Simulation summary

Within HSE06-D3(BJ)//r2SCAN+rVV10, tetrakis(dimethylamido)hafnium adsorbed on a full inhibitor layer of (dimethylamino)dimethyl(3,3,3-trifluoropropyl)silane (bound by SiMe2(C2H4CF3)(NMe2) + H* → SiC5H10F3* + C2H7N; 1.7 per nm²), less one molecule per cell, on amorphous HfO2 with 6.7 OH per nm² (1.19 nm² cell) (remark: not checked against measurements; one patch of a glass that a learned potential made) is found to have a molecular adsorption energy (negative if bound) of -1.52 eV. Dicobalt hexacarbonyl tert-butylacetylene adsorbed on a full inhibitor layer of aniline (bound by aniline → C6H6N* + ½ H2; 4.5 per nm²), less one molecule per cell, on bare TiN(100) (1.78 nm² cell) was studied in rev-vdW-DF2//r2SCAN+rVV10 (remark: not checked against measurements), where its molecular adsorption energy (negative if bound) equals -0.72 eV. Tetrakis(ethylmethylamido)hafnium adsorbed on amorphous SiO2 functionalized with 4.1 Si-CH3 groups per square nanometer (1.45 nm² periodic slab model) was studied in optB88-vdW//r2SCAN+rVV10 (remark: not checked against measurements; one patch of a glass that a learned potential made; the slab may have a lower form), where its molecular adsorption energy (negative if bound) equals -1.23 eV. MoO2Cl2 adsorbed on a full inhibitor layer of ethanol (bound by EtOH → C2H5O* + ½ H2; 6.7 per nm²), less one molecule per cell, on clean W(110) surface (1.48 nm² periodic slab model) was studied in rev-vdW-DF2//r2SCAN+rVV10 (remark: not checked against measurements; it binds more strongly between the inhibitors; the adsorbed precursor is ionized, so this holds only at about one per cell; the reference layer relaxed to a lower form), where its molecular adsorption energy (negative if bound) equals -0.71 eV. Within optB88-vdW//r2SCAN+rVV10, tricarbonyl(trimethylenemethane)ruthenium adsorbed on a full inhibitor layer of (3-aminopropyl)triethoxysilane (bound by APTES → SiC9H22NO3* + ½ H2; 1.3 per nm²) on bare Ru(0001) (1.57 nm² cell) (remark: not checked against measurements; it binds more strongly between the inhibitors) is found to have a molecular adsorption energy (negative if bound) of -0.74 eV. MoCl5 adsorbed on a full inhibitor layer of butanethiol (bound by BuSH → C4H9S* + ½ H2; 5.9 per nm²), less one molecule per cell, on clean Cu(100) surface (1.01 nm² periodic slab model) was studied in optB88-vdW//r2SCAN+rVV10 (remark: not checked against measurements; it binds more strongly between the inhibitors; the adsorbed precursor is ionized, so this holds only at about one per cell; the reference layer relaxed to a lower form), where its molecular adsorption energy (negative if bound) equals -1.80 eV.